HI(ad) → H(ad) + I(ad) on the Si-terminated NbSi$_{2}$(10$\bar{1}$2) slab pre-dosed with 7.8 F per nm², 1.53 nm² cell
functional: harmonic transition-state theory on RPBE//rev-vdW-DF2
remark: the surface itself rearranges; the layer rearranges into a lower form than its reference; the layer has a lower arrangement that the search missed; the barrier may be too high, as the path starts above the reactants' lowest state; counts from the reactant's rearranged layer; the top may be too high, as its layer is in a higher form than the reactant's; the reactant is unbound in this method, so this means little
base-10 logarithm of the forward reaction rate constant in s⁻¹ at 200 °C: 4.9
base-10 logarithm of the forward reaction rate constant in s⁻¹ at 300 °C: 6.3
base-10 logarithm of the forward reaction rate constant in s⁻¹ at 400 °C: 7.3

SiH$_{3}$Cl* dissociating to SiH$_{2}$Cl* + H* on Ni/Si-terminated NiSi(111) at 1.9 acac/nm², 1.54 nm² cell, acac: acetylacetonate
functional: harmonic transition-state theory on r2SCAN+rVV10//rev-vdW-DF2
remark: the same calculation in rev-vdW-DF2 missed its lab check on clean surfaces' barriers; getting through the layer probably has a higher barrier
base-10 logarithm of the forward reaction rate constant in s⁻¹ at 200 °C: 13.0
base-10 logarithm of the forward reaction rate constant in s⁻¹ at 300 °C: 12.9
base-10 logarithm of the forward reaction rate constant in s⁻¹ at 400 °C: 12.8
300 °C reverse rate constant per site at unit coverages, log10(k/s⁻¹): 3.4
log10(reaction probability per collision from the gas) at 300 °C, site blocking by the layer ignored: 0.0

CHCHCCHCH$_{2}$CHC* + O* -> CCHCH$_{2}$CHCCHC* + OH* on Pt (111)
functional: harmonic transition-state theory on RPBE//rev-vdW-DF2
common logarithm of the rate constant of the forward reaction in s⁻¹ per site, at 200 °C and unit coverages: -2.4
common logarithm of the rate constant of the forward reaction in s⁻¹ per site, at 300 °C and unit coverages: 0.4
common logarithm of the rate constant of the forward reaction in s⁻¹ per site, at 400 °C and unit coverages: 2.3
300 °C reverse rate constant per site at unit coverages, log10(k/s⁻¹): 1.8

elementary step AlCl3(ads) + CuCl(ads) → AlCl4(ads) + Cu(ads) on θ-CuAl2(101) (Al/Cu termination)
functional: harmonic transition-state theory on optB88-vdW//rev-vdW-DF2
remark: the same calculation in rev-vdW-DF2 missed its lab check on barriers
common logarithm of the rate constant of the forward reaction in s⁻¹ per site, at 200 °C and unit coverages: 6.9
common logarithm of the rate constant of the forward reaction in s⁻¹ per site, at 300 °C and unit coverages: 7.8
common logarithm of the rate constant of the forward reaction in s⁻¹ per site, at 400 °C and unit coverages: 8.4
300 °C reverse rate constant per site at unit coverages, log10(k/s⁻¹): 10.9

reaction MoH2Cp2* → MoH2(Cp)* + (Cp)* on Si-terminated tetragonal MoSi2(112) precovered with 19.4 Mo per nm², 1.65 nm² cell
functional: harmonic transition-state theory on optB88-vdW//rev-vdW-DF2
remark: the same calculation in rev-vdW-DF2 missed its lab check on clean surfaces' barriers; an adsorbate's ring lies on the surface, and has nearly left its metal; an adsorbed state may be short-lived; the surface itself rearranges; may be too fast, as any rise to the separated fragments isn't counted; DFT didn't follow the whole path
base-10 logarithm of the forward reaction rate constant in s⁻¹ at 200 °C: 7.2
base-10 logarithm of the forward reaction rate constant in s⁻¹ at 300 °C: 8.0
base-10 logarithm of the forward reaction rate constant in s⁻¹ at 400 °C: 8.6

scission of CH$_{3}$NH$_{2}$* into CH$_{3}$* and NH$_{2}$* on Al-terminated ZrAl$_{3}$ (110) in the D0₂₃ (ZrAl3-type) structure
functional: harmonic transition-state theory on optB88-vdW//rev-vdW-DF2
remark: the same calculation in rev-vdW-DF2 missed its lab check on barriers
base-10 logarithm of the forward reaction rate constant in s⁻¹ at 200 °C: -2.3
base-10 logarithm of the forward reaction rate constant in s⁻¹ at 300 °C: 0.6
base-10 logarithm of the forward reaction rate constant in s⁻¹ at 400 °C: 2.7
300 °C reverse rate constant per site at unit coverages, log10(k/s⁻¹): -11.5
base-10 logarithm of the reactive sticking coefficient at 300 °C: -6.5

decomposition of CH$_{4}$* to CH$_{3}$* + H* on Al/Sc-terminated Al$_{3}$Sc(111) preloaded with 8.6 CH$_{3}$/nm², 1.16 nm² cell
functional: harmonic transition-state theory on RPBE//rev-vdW-DF2
remark: the reactant is unbound in this method, so this means little
base-10 logarithm of the forward reaction rate constant in s⁻¹ at 200 °C: -14.4
base-10 logarithm of the forward reaction rate constant in s⁻¹ at 300 °C: -10.2
base-10 logarithm of the forward reaction rate constant in s⁻¹ at 400 °C: -7.2

the reaction Ti(NH2)(HI)I2* → Ti(NH2)I2* + HI* on N/Ti-terminated TiN(100)
functional: harmonic transition-state theory on optB88-vdW//rev-vdW-DF2
remark: the same calculation in rev-vdW-DF2 missed its lab check on barriers; a bond is so stretched that an adsorbate may be little more than its pieces; no saddle was found on the path
base-10 logarithm of the forward reaction rate constant in s⁻¹ at 200 °C: 12.0
base-10 logarithm of the forward reaction rate constant in s⁻¹ at 300 °C: 12.3
base-10 logarithm of the forward reaction rate constant in s⁻¹ at 400 °C: 12.5

acac(ads) + N$_{2}$H$_{4}$(ads) → Hacac(ads) + NH$_{2}$NH(ads) on Rh(100), Hacac: acetylacetone (enol), acac: acetylacetonate
functional: harmonic transition-state theory on rev-vdW-DF2
remark: this method missed its lab check on barriers; a lower minimum lies just before the saddle
common logarithm of the rate constant of the forward reaction in s⁻¹ per site, at 200 °C and unit coverages: 8.9
common logarithm of the rate constant of the forward reaction in s⁻¹ per site, at 300 °C and unit coverages: 9.4
common logarithm of the rate constant of the forward reaction in s⁻¹ per site, at 400 °C and unit coverages: 9.8

(CH3)2NNH2(ads) → N(CH3)2(ads) + NH2(ads) on EtCp-precovered Ir(111) (1.9 (EtCp) per nm²), A = 1.61 nm²
functional: harmonic transition-state theory on r2SCAN+rVV10//rev-vdW-DF2
remark: the same calculation in rev-vdW-DF2 missed its lab check on clean surfaces' barriers; may be too fast, as any rise to the separated fragments isn't counted
base-10 logarithm of the forward reaction rate constant in s⁻¹ at 200 °C: 10.5
base-10 logarithm of the forward reaction rate constant in s⁻¹ at 300 °C: 10.8
base-10 logarithm of the forward reaction rate constant in s⁻¹ at 400 °C: 11.0

surface step Ir(CO)* → Ir* + CO* on the Al/Ir-terminated (110) facet of IrAl at 6.8 Al(CH$_{3}$)/nm² precoverage, 1.02 nm² cell
functional: harmonic transition-state theory on optB88-vdW//rev-vdW-DF2
remark: the same calculation in rev-vdW-DF2 missed its lab check on clean surfaces' barriers; the barrier may be too high, as the path starts above the reactants' lowest state
base-10 logarithm of the forward reaction rate constant in s⁻¹ at 200 °C: -19.0
base-10 logarithm of the forward reaction rate constant in s⁻¹ at 300 °C: -13.5
base-10 logarithm of the forward reaction rate constant in s⁻¹ at 400 °C: -9.7

N$_{2}$H$_{4}$* → 2 NH$_{2}$* on Cl-precovered Mo(110) (5.3 Cl/nm²), 1.12 nm² cell
functional: harmonic transition-state theory on r2SCAN+rVV10//rev-vdW-DF2
remark: the same calculation in rev-vdW-DF2 missed its lab check on clean surfaces' barriers; the layer rearranges into a higher form than its reference, and a lower one may exist
base-10 logarithm of the forward reaction rate constant in s⁻¹ at 200 °C: 10.2
base-10 logarithm of the forward reaction rate constant in s⁻¹ at 300 °C: 10.7
base-10 logarithm of the forward reaction rate constant in s⁻¹ at 400 °C: 11.1
300 °C reverse rate constant per site at unit coverages, log10(k/s⁻¹): -10.9

Hf(NH$_{2}$)F$_{2}$(a) → HfF$_{2}$(a) + NH$_{2}$(a), HfN(100), Hf/N termination
functional: harmonic transition-state theory on rev-vdW-DF2
remark: this method missed its lab check on barriers
base-10 logarithm of the forward reaction rate constant in s⁻¹ at 200 °C: 1.2
base-10 logarithm of the forward reaction rate constant in s⁻¹ at 300 °C: 3.2
base-10 logarithm of the forward reaction rate constant in s⁻¹ at 400 °C: 4.5
300 °C reverse rate constant per site at unit coverages, log10(k/s⁻¹): 9.0

cyclo[CH$_{2}$CH$_{2}$CH$_{2}$CH$_{2}$CH$_{2}$]* → cyclo[CH$_{2}$CH$_{2}$CH$_{2}$CH$_{2}$CH]* + H* on the Al/Cu-terminated η2-CuAl(001) surface (axes b < c < a)
functional: harmonic transition-state theory on optB88-vdW//rev-vdW-DF2
remark: the same calculation in rev-vdW-DF2 missed its lab check on barriers
base-10 logarithm of the forward reaction rate constant in s⁻¹ at 200 °C: -0.7
base-10 logarithm of the forward reaction rate constant in s⁻¹ at 300 °C: 1.5
base-10 logarithm of the forward reaction rate constant in s⁻¹ at 400 °C: 3.0
300 °C reverse rate constant per site at unit coverages, log10(k/s⁻¹): -0.1
base-10 logarithm of the reactive sticking coefficient at 300 °C: -9.9

reaction RhCl* → Rh* + Cl* on Si-terminated MnP-type RhSi(011) (axes b < a < c) precovered with 7.6 Cl per nm², 1.58 nm² cell
functional: harmonic transition-state theory on optB88-vdW//rev-vdW-DF2
remark: the same calculation in rev-vdW-DF2 missed its lab check on clean surfaces' barriers; the surface itself rearranges; the layer rearranges into a higher form than its reference, and a lower one may exist; the barrier may be too high, as the path starts above the reactants' lowest state; no saddle, and the path may rise further; may be too fast, as any rise to the separated fragments isn't counted
base-10 logarithm of the forward reaction rate constant in s⁻¹ at 200 °C: -14.7
base-10 logarithm of the forward reaction rate constant in s⁻¹ at 300 °C: -9.9
base-10 logarithm of the forward reaction rate constant in s⁻¹ at 400 °C: -6.6

reaction Ru(Cp)* → Ru* + (Cp)* on Al/Ru-terminated RuAl(110)
functional: harmonic transition-state theory on rev-vdW-DF2
remark: this method missed its lab check on barriers; a much lower path may exist; DFT didn't follow the whole path
base-10 logarithm of the forward reaction rate constant in s⁻¹ at 200 °C: -2.9
base-10 logarithm of the forward reaction rate constant in s⁻¹ at 300 °C: -0.3
base-10 logarithm of the forward reaction rate constant in s⁻¹ at 400 °C: 1.6
300 °C reverse rate constant per site at unit coverages, log10(k/s⁻¹): 7.7

O abstraction from HCHO* to give CH$_{2}$* and O* on Ru(0001) bearing 1.3 PhEt per nm², 1.59 nm² cell, PhEt: ethylbenzene
functional: harmonic transition-state theory on optB88-vdW//rev-vdW-DF2
remark: the same calculation in rev-vdW-DF2 missed its lab check on clean surfaces' barriers
base-10 logarithm of the forward reaction rate constant in s⁻¹ at 200 °C: 3.5
base-10 logarithm of the forward reaction rate constant in s⁻¹ at 300 °C: 5.2
base-10 logarithm of the forward reaction rate constant in s⁻¹ at 400 °C: 6.4
300 °C reverse rate constant per site at unit coverages, log10(k/s⁻¹): -4.0

*AlH(CH$_{3}$)$_{2}$Cl → *Al(CH$_{3}$)$_{2}$Cl + *H on Al$_{3}$Ta(110) (Al-terminated)
functional: harmonic transition-state theory on rev-vdW-DF2
remark: this method missed its lab check on barriers
base-10 logarithm of the forward reaction rate constant in s⁻¹ at 200 °C: 7.9
base-10 logarithm of the forward reaction rate constant in s⁻¹ at 300 °C: 8.5
base-10 logarithm of the forward reaction rate constant in s⁻¹ at 400 °C: 9.0
300 °C reverse rate constant per site at unit coverages, log10(k/s⁻¹): 9.7

the reaction TiCl* + H* → Ti* + HCl* on Si/Ti-terminated Ti5Si3(0001)
functional: harmonic transition-state theory on r2SCAN+rVV10//rev-vdW-DF2
remark: the same calculation in rev-vdW-DF2 missed its lab check on barriers; run without spin, with rev-vdW-DF2's change with spin added; the program warned about an electronic state; the path's real top is probably higher; probably too high; only an estimate, as no saddle converged
common logarithm of the rate constant of the forward reaction in s⁻¹ per site, at 200 °C and unit coverages: -24.1
common logarithm of the rate constant of the forward reaction in s⁻¹ per site, at 300 °C and unit coverages: -17.2
common logarithm of the rate constant of the forward reaction in s⁻¹ per site, at 400 °C and unit coverages: -12.4
300 °C reverse rate constant per site at unit coverages, log10(k/s⁻¹): 12.4

*AlH$_{2}$(CH$_{2}$CHCH$_{2}$) → *AlH(CH$_{2}$CHCH$_{2}$) + *H on NiAl(100) (Al-terminated)
functional: harmonic transition-state theory on rev-vdW-DF2
remark: this method missed its lab check on barriers
base-10 logarithm of the forward reaction rate constant in s⁻¹ at 200 °C: 8.9
base-10 logarithm of the forward reaction rate constant in s⁻¹ at 300 °C: 9.7
base-10 logarithm of the forward reaction rate constant in s⁻¹ at 400 °C: 10.3
300 °C reverse rate constant per site at unit coverages, log10(k/s⁻¹): 9.1
base-10 logarithm of the reactive sticking coefficient at 300 °C: 0.0

reaction IrCl(CO)3* → IrCl(CO)2* + CO* on Si-terminated IrSi(011) (axes b < a < c) precovered with 7.6 CH3 per nm², 1.57 nm² cell
functional: harmonic transition-state theory on rev-vdW-DF2
remark: this method missed its lab check on clean surfaces' barriers; an adsorbed state may be short-lived; the layer rearranges into a higher form than its reference, and a lower one may exist; may be too fast, as any rise to the separated fragments isn't counted
base-10 logarithm of the forward reaction rate constant in s⁻¹ at 200 °C: 2.8
base-10 logarithm of the forward reaction rate constant in s⁻¹ at 300 °C: 4.1
base-10 logarithm of the forward reaction rate constant in s⁻¹ at 400 °C: 5.0

*CH$_{3}$CH(CH$_{3}$)CH$_{3}$ → *CH$_{3}$CH(CH$_{2}$)CH$_{3}$ + *H on Ni$_{2}$Al$_{3}$(10$\bar{1}$1) (Al-terminated)
functional: harmonic transition-state theory on RPBE//rev-vdW-DF2
remark: the reactant is unbound in this method, so this means little
base-10 logarithm of the forward reaction rate constant in s⁻¹ at 200 °C: -0.1
base-10 logarithm of the forward reaction rate constant in s⁻¹ at 300 °C: 2.0
base-10 logarithm of the forward reaction rate constant in s⁻¹ at 400 °C: 3.5

reaction Sc(Me-amd)3* → Sc(CH3NC(CH3)NCH2)(Me-amd)2* + H* on Sc/Si-terminated ScSi(010) (axes c < a < b), Me-amd: N,N'-dimethylacetamidinate
functional: harmonic transition-state theory on r2SCAN+rVV10//rev-vdW-DF2
remark: the same calculation in rev-vdW-DF2 missed its lab check on barriers
base-10 logarithm of the forward reaction rate constant in s⁻¹ at 200 °C: 2.7
base-10 logarithm of the forward reaction rate constant in s⁻¹ at 300 °C: 4.6
base-10 logarithm of the forward reaction rate constant in s⁻¹ at 400 °C: 6.0
300 °C reverse rate constant per site at unit coverages, log10(k/s⁻¹): 3.1
base-10 logarithm of the reactive sticking coefficient at 300 °C: 0.0

cleavage of RuCl2(CO)3* into RuCl(CO)3* and Cl* on CsCl-structured RuSi(110) with Ru/Si termination and 5.1 preadsorbed Cl per nm², A = 0.97 nm²
functional: harmonic transition-state theory on RPBE//rev-vdW-DF2
remark: the surface itself rearranges; an adsorbed state may be short-lived; the layer rearranges into a higher form than its reference, and a lower one may exist; may be too fast, as any rise to the separated fragments isn't counted; the reactant is unbound in this method, so this means little
base-10 logarithm of the forward reaction rate constant in s⁻¹ at 200 °C: 12.6
base-10 logarithm of the forward reaction rate constant in s⁻¹ at 300 °C: 12.7
base-10 logarithm of the forward reaction rate constant in s⁻¹ at 400 °C: 12.8